First-principles data

| Compound | Case | Functional | Remark | Result |
|---|---|---|---|---|
| gas-phase reaction SiH3(NiPr2) → SiH2 + HNiPr2 | - | PBE0-D3(BJ) | not checked against measurements; the saddle lies below the separated products | enthalpy of activation at 298 K (one step) 257.9 kJ mol⁻¹; entropy of activation at 298 K and 1 bar (one step) -7 J/(mol K) |
| the gas-phase abstraction BBr3 + H → BBr2 + HBr | - | ωB97M-V//ωB97X-D3(BJ) | this method missed its lab check on activation energies | enthalpy of the doublet transition state relative to the separated reactants at 298 K 74.3 kJ mol⁻¹ |
| gas-phase reaction GeF4 + H2O → GeF3(OH) + HF | - | CCSD(T)//PBE0-D3(BJ) | not checked against measurements; the barrier from the reactants' complex may be much higher | single-step enthalpy barrier at 298 K from separated reactants 56.8 kJ mol⁻¹ |
| gas-phase reaction Al(dmap)Cl2 → Al(CH3)Cl2 + CH3N(CH3)CH2CHO | dmap: 1-dimethylamino-2-propoxide | r2SCAN+rVV10//PBE0-D3(BJ) | the same calculation in ωB97M-V missed its lab check on main-group barriers; the saddle lies below the separated products | activation enthalpy at 298 K (one step) 269.0 kJ mol⁻¹ |
| gas-phase oxidative addition Rh(C2H4)(acac) + NH3 → RhH(C2H4)(acac)(NH2) | acac: acetylacetonate | PW6B95-D3(BJ)//ωB97X-D3(BJ) | the same calculation in ωB97M-V missed its lab check on activation energies | enthalpic barrier at 298 K from infinitely separated reactants along the singlet reaction path 11.4 kJ mol⁻¹ |
| the gas-phase reaction Hf(N(CH3)2)3Cp + Si(NH2)4 → Hf(NHSi(NH2)3)(N(CH3)2)3 + CpH | second reactant: a molecular model of an amino group; surface modeled: silicon nitride | PBE0-D3(BJ)//ωB97X-D3(BJ) | not checked against measurements; another of the model's groups binds in the highest saddle, which may lie too low | enthalpic barrier at 298 K from infinitely separated reactants along the singlet reaction path 56.5 kJ mol⁻¹ |
| the gas-phase reaction Co(MeCp)(C2H4)2 + H2 → CoH(C2H4)2 + MeCpH | - | ωB97M(2)//PBE0-D3(BJ) | not checked against measurements; the saddle lies below the separated products; far from the other functionals; the products need a change of spin; a lower saddle may have been missed; oxidative addition wasn't searched | single-step enthalpy barrier at 298 K from separated reactants 297.2 kJ mol⁻¹ |
| the gas-phase reaction YMe3 + NH3 → YMe2(NH2) + CH4 | - | CCSD(T)//PBE0-D3(BJ) | not checked against measurements; the reactants first form a complex; the barrier from the reactants' complex may be much higher | single-step enthalpy barrier at 298 K from separated reactants -64.4 kJ mol⁻¹ |
| gas-phase reaction SiMe3(OEt) + HF → SiMe3F + EtOH | - | CCSD(T)//PBE0-D3(BJ) | not checked against measurements; the barrier from the reactants' complex may be much higher | single-step enthalpy barrier at 298 K from separated reactants 75.1 kJ mol⁻¹ |
| Ga(CH3)3 + SiH2Cl2 → Ga(CH3)2Cl + SiH2ClCH3 (gas-phase ligand exchange) | - | PW6B95-D3(BJ)//ωB97X-D3(BJ) | not checked against measurements | enthalpic barrier at 298 K from infinitely separated reactants along the singlet reaction path 83.7 kJ mol⁻¹ |
| gas-phase reaction Hf(CH3O)3Cp + SiH3NHSiH3 → Hf(N(SiH3)2)(CH3O)2Cp + CH3OH | second reactant: a molecular model of an imide bridge; surface modeled: silicon nitride | r2SCAN-D4//ωB97X-D3(BJ) | not checked against measurements; the saddle lies below the separated products | enthalpic barrier at 298 K from infinitely separated reactants along the singlet reaction path 14.5 kJ mol⁻¹ |
| gas-phase reaction Te(iPr)2 + HF → Te(iPr)F + C3H8 | - | ωB97M(2)//PBE0-D3(BJ) | not checked against measurements; the barrier from the reactants' complex may be much higher | single-step enthalpy barrier at 298 K from separated reactants 216.6 kJ mol⁻¹ |